iron cobalt boride FeCo2B (Pnma), ε_biax = -1% in the (100) plane
functional: PBEsol+DMFT
largest persistent d-electron local moment in the paramagnet: 1.579 Bohr magnetons
maximum short-time (τ = 0) d-shell moment: 2.237 Bohr magnetons
quasiparticle mass enhancement: 2.526

lithium ruthenium oxide Li2RuO3 (C2/c), C2 ordered phase, 56% dissimilar pairs
functional: PBEsol+DMFT
largest persistent d-electron local moment in the paramagnet: 1.229 Bohr magnetons
maximum short-time (τ = 0) d-shell moment: 1.875 Bohr magnetons
quasiparticle mass enhancement: 2.567

ErZrCo2 (P4/mmm)
functional: PBEsol+DMFT
largest persistent d-electron local moment in the paramagnet: 0.397 Bohr magnetons
maximum short-time (τ = 0) d-shell moment: 1.469 Bohr magnetons
quasiparticle mass enhancement: 1.673

Ni6PtPd intermetallic (Fm-3m)
functional: PBEsol+DMFT
largest persistent d-electron local moment in the paramagnet: 0.364 Bohr magnetons
maximum short-time (τ = 0) d-shell moment: 1.049 Bohr magnetons
quasiparticle mass enhancement: 2.245

TiW2Al5 intermetallic (P4/mmm), +1% uniaxial strain parallel to [110]
functional: PBEsol+DMFT
largest persistent d-electron local moment in the paramagnet: 0.158 Bohr magnetons
maximum short-time (τ = 0) d-shell moment: 1.579 Bohr magnetons
quasiparticle mass enhancement: 1.057

Ag2CuInS4 (I-42m), +1.6% biaxial strain in the (001) plane
functional: PBEsol+DMFT
largest persistent d-electron local moment in the paramagnet: 0.029 Bohr magnetons
maximum short-time (τ = 0) d-shell moment: 0.454 Bohr magnetons
quasiparticle mass enhancement: 1.006

PdPtSe2O6 (P-1), -1% uniaxial strain parallel to [001]
functional: PBEsol+DMFT
largest persistent d-electron local moment in the paramagnet: 0.011 Bohr magnetons
maximum short-time (τ = 0) d-shell moment: 0.800 Bohr magnetons

Ti5Co4Al (P4/mmm), -1% biaxial strain in the (110) plane
functional: PBEsol+DMFT
largest persistent d-electron local moment in the paramagnet: 0.401 Bohr magnetons
maximum short-time (τ = 0) d-shell moment: 1.657 Bohr magnetons
quasiparticle mass enhancement: 1.492

magnesium iron boride MgFe2B2 (I4/mmm)
functional: PBEsol+DMFT
largest persistent d-electron local moment in the paramagnet: 0.731 Bohr magnetons
maximum short-time (τ = 0) d-shell moment: 1.837 Bohr magnetons
quasiparticle mass enhancement: 1.936

In2Ru (P4/mmm)
functional: PBEsol+DMFT
largest persistent d-electron local moment in the paramagnet: 0.093 Bohr magnetons
maximum short-time (τ = 0) d-shell moment: 1.455 Bohr magnetons
quasiparticle mass enhancement: 1.137

Cr3Au5 (Cmmm)
functional: PBEsol+DMFT
remark: not the ground state
largest persistent d-electron local moment in the paramagnet: 4.428 Bohr magnetons
maximum short-time (τ = 0) d-shell moment: 4.498 Bohr magnetons

Fe7Pt2Co5 intermetallic (P4/mmm)
functional: PBEsol+DMFT
largest persistent d-electron local moment in the paramagnet: 2.446 Bohr magnetons
maximum short-time (τ = 0) d-shell moment: 2.721 Bohr magnetons